1. orthorhombic Nb2AsP in Imm2: PW91 (remark: doubtful: it includes the strain energy of another functional's geometry) formation enthalpy -0.85 eV per atom